DFT results

crystal	space group	system	method	polycrystalline P-wave velocity [km/s]	transverse sound velocity v$_{t}$ of the polycrystalline aggregate [km/s]	θ$_{D}$ from elastic constants [K]
HfMn4Zn	F-43m	-	PET-OMat-S (machine-learned potential)	4.627	2.193	311.4
MnFe$_{2}$Ge$_{3}$	Cmmm	-	r2SCAN	5.419	3.165	425.7
Sc3Sn	Pm-3m	on the lattice of Ti3Sn	MACE-MPA-0 (machine-learned potential)	6.603	3.653	462.4
TiNb$_{4}$Mo	F$\bar{4}$3m	on the lattice of TiV4Mo	PET-OMat-S (machine-learned potential)	7.123	2.688	372.0
LiTaOsSn	F$\bar{4}$3m	-	PET-OMAD-S (machine-learned potential)	4.519	2.277	304.6
LiTmNiSn	F$\bar{4}$3m	-	PET-OMat-S (machine-learned potential)	4.367	2.616	334.7
V$_{7}$Ge	Pm$\bar{3}$	-	PET-OMat-S (machine-learned potential)	6.499	3.365	470.9
Sr$_{2}$CoPO$_{6}$	Fm$\bar{3}$m	-	PBEsol	7.275	4.078	618.0
WPbO$_{4}$	P2$_{1}$3	-	PET-OMat-S (machine-learned potential)	2.711	1.601	199.4
Y2BiSe	Fd-3m	-	PET-OMat-S (machine-learned potential)	3.912	2.146	235.1
Be$_{4}$FeGe	F$\bar{4}$3m	on the lattice of Be4FeSi	AM05	8.478	5.052	827.0
Ca$_{3}$HgO	Pm$\bar{3}$m	-	PET-OMat-S (machine-learned potential)	4.171	2.329	271.5